compound, space group, system, functional, remark, result
a-TiO₂ (4.1 OH/nm²), -, "reaction O-H* + HfCp2Cl2 → O-Hf(C5H5)Cl2* + CpH (with further changes of bonds; HfCp2Cl2 = dichlorobis(cyclopentadienyl)hafnium), supercell area of 1.46 nm²", HSE06-D3(BJ)//r2SCAN+rVV10, not checked against measurements; one patch of a glass that a learned potential made, "reaction energy to the adsorbed products, relative to the separated reactants -1.26 eV"
"Ge-Si bond breaking by acid hydrolysis (H₃O⁺, aqueous) in the GeH₂(SiH₃)-SiH₃ cluster model of SiGe", -, "extra explicit H2O: 3, etchant: 1 mol/L, pathway: direct, no adduct", PBE0-D3(BJ)/SMD//B3LYP-D4, this method missed its lab check, ΔG of the reactant complex vs. separated reactants (25 °C) 33.3 kJ mol⁻¹; ΔG(25 °C) for separated reactants → TS (Ge–Si cleavage with Ge–O formation and 2 H transfers) 198.6 kJ mol⁻¹; free energy of the product complex with respect to the isolated reactants at 25 °C 48.0 kJ mol⁻¹
a-HfO₂ (6.7 OH/nm²), -, "MoO2Cl2 adsorbed on a full inhibitor layer of (dimethylamino)trimethylsilane (bound by SiMe3(NMe2) + H* → SiC3H9* + C2H7N; 2.5 per nm²), less one molecule per cell,, lateral cell area 1.19 nm², under 10 Pa of gas", transition-state theory on HSE06-D3(BJ)//r2SCAN+rVV10, not checked against measurements; one patch of a glass that a learned potential made; with estimated vibrations, "log10(equilibrium coverage) of the molecularly adsorbed species at 400 °C, as a fraction of sites and with reactions neglected -1.6"
cubic TlSc₃B, "Pm-3m, #221", DFT-r2SCAN optimised crystal structure, LAK + Boltzmann transport with a constant mean free path, the same calculation in r2SCAN missed its lab check, apparent carrier concentration from the magnitude of the mean Hall coefficient at 295 K 1.14 ×10²² cm⁻³; ratio of Hall mobility to mean free path (in nm) at 295 K 2.94 cm²/Vs
gaseous WH(OH)F4, -, -, ωB97X-D3(BJ), -, dipole moment μ 1.68 D
ZrSiO4, I41/amd, "interstitial F, in the lowest form on its migration path", HSE06, a rival form or path lies close; not checked against measurements, "minimum principal component of the elastic dipole tensor, charge state -1, Fermi level at the valence band maximum (positive for expansion) 1.9 eV; elastic dipole P_mid (intermediate eigenvalue, positive for outward expansion of the crystal), charge -1, E_F = VBM 6.3 eV; most positive principal value of the elastic dipole tensor for charge state -1, Fermi level pinned at the VBM (positive for an expansive defect) 6.9 eV"
N_O defect in a-In-Ga-Zn-O with a cation ratio of In:Ga:Zn = 1:2:1, -, "site: O, original bonds: O–Ga 1.82 Å, O–Ga 1.85 Å, O–Ga 2.09 Å", HISS, "a learned potential made the glass; not checked against measurements, and a related check on crystals missed; one site in one model", "ΔE for filling V_O with ½N₂ (q = 0 → -1, E_F = E_CBM, negative if favorable) -0.27 eV; ΔE for filling V_O with ½N₂ (q = +2 → -1, E_F = E_CBM, negative if favorable) -2.15 eV"
clean Mo(110) surface, -, "full inhibitor layer of 2,2,6,6-tetramethyl-3,5-heptanedione (enol) (bound by Hthd → C11H19O2* + ½ H2), A = 1.54 nm², θ = 1.3 molecules nm⁻²", r2SCAN+rVV10, -, mean d(C-Mo) of the bonds to the surface 2.33 Å; mean d(O-Mo) of the bonds to the surface 2.19 Å; mean fragment charge (Bader) for the largest adsorbed piece of a molecule -1.92 e; change in the cell's dipole moment from the uninhibited surface (positive if its positive end points outward) 1.17 e Å